Al2AsP (P3m1) by GGA-PBE → εs 11.0